Computed values

We ran DFT-PBE on BaCaMg4Bi4 in P2/m and found that its directionally averaged hole effective mass (harmonic mean) is 0.104 m_0.

We ran MACE-MPA-0 (machine-learned potential) on hafnium vanadium oxide (HfVO₄) in P4̄m2, No. 115 (remark: without LO-TO splitting) and found that its highest optical phonon frequency at Γ is 638 1/cm.

When Ni2In-type FeNiGe (+2.4% biaxial strain parallel to (112̄0)) is calculated with DFT-PBE, the (112̄0) out-of-plane strain is -2.760 %.

When LiCuB₂C₂ in Imm2, No. 44 (+0.8% axial strain in the [001] direction) is calculated with DFT-PBEsol, the V/N is 8 Å³/atom.

When ScYSi2O7 in C2 (on the lattice of ScInSi2O7) is calculated with DFT-PBEsol, the CBM effective mass is 1.93 m_0.

When the Nb-Mo compound NbMo₂ in P3̄m1, No. 164 (+1.2% biaxial strain parallel to (0001)) is calculated with DFT-r2SCAN, the V/N is 17 Å³/atom.

When ordered EuSe₀.₅Te₀.₅ in R3̄m, No. 166 (+1.6% biaxial strain parallel to (0001)) is calculated with DFT-PBE, the V/N is 32 Å³/atom.

We ran PW91 on BaSb₂O₆ (barium antimonate) in P3̄1m, No. 162 (-1.2% biaxial strain parallel to (0001)) and found that its E_strain is 3.467 meV/atom and its mean in-plane normal stress in the tension-positive convention is -2.832 GPa.

When strontium niobium oxide (SrNbO₃) in Pm3̄m, No. 221 (constrained to the SrTiO₃ lattice) is calculated with DFT-r2SCAN, the lowest optical phonon frequency at Γ (imaginary shown as negative) is 139.9 1/cm.

When In2Ga3AlN6 in Cm (-1.2% biaxial strain in the (100) plane) is calculated with DFT-PBE, the calculated band-gap energy is 1.0 eV.

We ran DFT-PBE on antiperovskite tetracobalt nitride and found that its magnetic moment is 1.3 μB/atom.

When cadmium zinc tin oxide (CdZnSn₂O₆) in R3, No. 146 is calculated with DFT-r2SCAN, the V/N is 12 Å³/atom.